crystal; symmetry; method; net magnetic moment μ [μB per atom]; experimental value
GdAl2; Fd-3m, no. 227; PBE+D3; 2.47; saturation moment per atom 2.32 μB (C15)